{"formula": "NiPtZnAl", "sg": "P4mm", "xc": "DFT-r2SCAN", "quadrupole coupling size (Zn) [MHz]": 3.78, "highest NQR line (Zn) [MHz]": 1.13, "field gradient Vzz (Al) [×10²¹ V/m²]": -0.27, "field gradient's asymmetry (Al)": 0.00, "quadrupole coupling size (Al) [MHz]": 0.955, "highest NQR line (Al) [MHz]": 0.286}
{"formula": "BiPtSe", "sg": "P3m1, no. 156", "xc": "DFT-r2SCAN", "mean interband ε2 from 800 to 2500 nm": 25}
{"formula": "Hf3Pt4Bi2Sb2", "sg": "I-42m, no. 121", "xc": "DFT-r2SCAN", "electron density of states mass [m_e]": 0.34, "effective density of conduction states at 300 K [per cm³]": 5e+18, "distance to the next conduction band [eV]": 0.54, "hole mass [m_e]": 0.39, "hole density of states mass [m_e]": 1.4, "effective density of valence states at 300 K [per cm³]": 4.2e+19}
{"formula": "TiMo5", "sg": "Cmmm", "xc": "DFT-r2SCAN", "mean Bader basin volume (Ti) [Å³]": 10.0, "mean Bader basin volume (Mo) [Å³]": 16.7}
{"formula": "RbK2BiCl6", "sg": "R3, no. 146", "xc": "r2SCAN+rVV10", "volume [Å³/atom]": 34.0}
{"formula": "Li3CaCoN3", "sg": "R-3, no. 148", "xc": "DFT-r2SCAN", "states at the Fermi level [per eV per atom]": 0.33}
{"formula": "Na2ErPuO6", "sg": "R-3, no. 148", "xc": "DFT-r2SCAN", "sizes of spin moments without 4f moments (with spin-orbit coupling, Pu) [μB]": 1.09, "net spin moment without 4f moments (with spin-orbit coupling) [μB per formula unit]": 0.06}
{"formula": "SrMgNiF6", "sg": "P-31c", "xc": "r2SCAN+U", "bulk modulus [GPa]": 76}